Calculated properties

| crystal | symmetry | case | functional | remark | result |
|---|---|---|---|---|---|
| BaRhSi2 | R-3m | - | DFT (r2SCAN) | - | density of states within about 0.2 eV of the Fermi level 0.655 states/eV per atom; mean Fermi velocity 4.121 10⁵ m/s; Drude plasma energy (mean over directions) 4.510 eV; Drude plasma energy (in the basal plane) 5.105 eV; Drude plasma energy (along c) 2.980 eV; resistivity times mean free path, ρλ (mean over directions) 13.55 10⁻¹⁶ Ω m² |
| Ir (iridium) | R-3m, no. 166 | - | DFT (r2SCAN) | - | density of states within about 0.2 eV of the Fermi level 1.019 states/eV per atom; mean Fermi velocity 5.592 10⁵ m/s |
| CuHfRuSi2 | I-4m2, no. 119 | ε_biax = +2.25% in the (001) plane | DFT (r2SCAN) | - | density of states within about 0.2 eV of the Fermi level 0.617 states/eV per atom; energy relative to the unstrained cell 10.52 meV/atom; mean in-plane stress, positive in tension 5.229 GPa |
| Ni2YZn3 | P6/mmm, no. 191 | - | WC | - | density of states within about 0.2 eV of the Fermi level 0.639 states/eV per atom |
| CaMg2PdPt | Cmcm, no. 63 | - | MVS | doubtful | density of states within about 0.2 eV of the Fermi level 0.307 states/eV per atom |
| CrV5 | P4/mmm, no. 123 | - | DFT (r2SCAN) | - | density of states within about 0.2 eV of the Fermi level 1.437 states/eV per atom |
| NbTiZn6 | P4/mmm, no. 123 | - | DFT (r2SCAN) | - | density of states within about 0.2 eV of the Fermi level 0.529 states/eV per atom |
| Ba2MnO3 | Immm | - | PBEsol+U | - | density of states within about 0.2 eV of the Fermi level 0.139 states/eV per atom; spin polarisation near the Fermi level -29.35 %; largest spin moment on one atom 3.768 μB |
| CSnTiZr | P63mc, no. 186 | - | hybrid DFT (HSE06) | - | density of states within about 0.2 eV of the Fermi level 0.331 states/eV per atom |
| NiSbSn | F-43m, no. 216 | - | N12 | - | density of states within about 0.2 eV of the Fermi level 0.606 states/eV per atom; mean Fermi velocity 6.954 10⁵ m/s |
| ordered TiSe0.5S0.5 | Imma, no. 74 | in the unit cell of Zr2SeS | DFT (PBEsol) | doubtful | density of states within about 0.2 eV of the Fermi level 1.016 states/eV per atom |
| LaPtIn3 | I4mm | +1% biaxial strain in the (001) plane | DFT (PBEsol) | - | density of states within about 0.2 eV of the Fermi level 0.501 states/eV per atom |
| AlMo2Rh | Pmmm, no. 47 | - | rSCAN | - | density of states within about 0.2 eV of the Fermi level 0.544 states/eV per atom; mean Fermi velocity 4.546 10⁵ m/s |
| Pd5Se2Sn | I4/mmm, no. 139 | ε_biax = +1.5% in the (001) plane | rVV10 | - | density of states within about 0.2 eV of the Fermi level 0.514 states/eV per atom; energy relative to the unstrained cell 2.807 meV/atom; mean in-plane stress, positive in tension 1.366 GPa |
| Mn3Pt | P63/mmc, no. 194 | in the unit cell of Mn3Pb | DFT (PBEsol) | doubtful: the cells may be in different spin or electronic states, so their differences needn't come from the stated change | density of states within about 0.2 eV of the Fermi level 1.292 states/eV per atom; spin polarisation near the Fermi level -3.81 % |
| GaInNSb | Pm, no. 6 | - | rev-vdW-DF2 | doubtful | density of states within about 0.2 eV of the Fermi level 0.191 states/eV per atom |
| Ga3PtSr | I4mm, no. 107 | 5 GPa | rev-vdW-DF2 | - | density of states within about 0.2 eV of the Fermi level 0.406 states/eV per atom |
| delafossite CoO2Pd | - | ε_biax = +1.2% in the (0001) plane | DFT-LDA | - | density of states within about 0.2 eV of the Fermi level 0.157 states/eV per atom; mean Fermi velocity 5.441 10⁵ m/s; energy relative to the unstrained cell 3.330 meV/atom; mean in-plane stress, positive in tension 4.739 GPa |
| PtTa | Pmma, no. 51 | uniaxial strain ε = +1% along [001] | DFT (PBEsol) | - | density of states within about 0.2 eV of the Fermi level 0.817 states/eV per atom; mean Fermi velocity 3.898 10⁵ m/s; energy relative to the unstrained cell 1.714 meV/atom; uniaxial stress, positive in tension 3.457 GPa |
| Mo2Ti3 | R-3m, no. 166 | (0001)-plane biaxial strain: +2%, cell clamped out of plane | DFT (PBEsol) | - | density of states within about 0.2 eV of the Fermi level 1.290 states/eV per atom; energy relative to the unstrained cell 14.39 meV/atom; mean in-plane stress, positive in tension 7.083 GPa |
| ordered TaTiGe0.5Si0.5 | P4mm, no. 99 | - | DFT (r2SCAN) | - | density of states within about 0.2 eV of the Fermi level 0.533 states/eV per atom |
| SrZn2GaSi | I4mm | - | TM | - | density of states within about 0.2 eV of the Fermi level 0.234 states/eV per atom |
| AgAu5Si | P4/mmm, no. 123 | - | DFT (PBEsol) | doubtful | density of states within about 0.2 eV of the Fermi level 0.338 states/eV per atom |
| Zr2P2O | C2/m | -3% biaxial strain in the (100) plane, other dimensions held | DFT (PBEsol) | - | density of states within about 0.2 eV of the Fermi level 0.186 states/eV per atom; energy relative to the unstrained cell 28.25 meV/atom; mean in-plane stress, positive in tension -8.803 GPa |
| gamma-iron disilicide | - | - | DFT-LDA | - | density of states within about 0.2 eV of the Fermi level 0.862 states/eV per atom; mean Fermi velocity 4.125 10⁵ m/s |
| LaTi2Zn | P4/mmm, no. 123 | - | AM05 | doubtful | density of states within about 0.2 eV of the Fermi level 0.884 states/eV per atom |
| ordered W0.75Mo0.25 | Fm-3m, no. 225 | - | r2SCAN+SOC | doubtful | density of states within about 0.2 eV of the Fermi level 0.406 states/eV per atom |
| Ag4Al2ScTi | P4/mmm, no. 123 | - | hybrid DFT (HSE06) | - | density of states within about 0.2 eV of the Fermi level 0.262 states/eV per atom |
| Nb3Ta4Ti | P4/mmm, no. 123 | - | DFT-LDA | - | density of states within about 0.2 eV of the Fermi level 1.640 states/eV per atom |
| In2NiRh | Fm-3m, no. 225 | - | HSE12 | - | density of states within about 0.2 eV of the Fermi level 0.406 states/eV per atom; mean Fermi velocity 8.536 10⁵ m/s |
| LaSc3 | P-6m2, no. 187 | - | DFT-LDA | - | density of states within about 0.2 eV of the Fermi level 1.838 states/eV per atom; mean Fermi velocity 1.875 10⁵ m/s |
| CuTi3 | I4/mmm, no. 139 | - | DFT (r2SCAN) | - | density of states within about 0.2 eV of the Fermi level 1.384 states/eV per atom; mean Fermi velocity 1.909 10⁵ m/s; Drude plasma energy (mean over directions) 3.770 eV; Drude plasma energy (in the basal plane) 4.080 eV; Drude plasma energy (along c) 3.058 eV; resistivity times mean free path, ρλ (mean over directions) 9.130 10⁻¹⁶ Ω m² |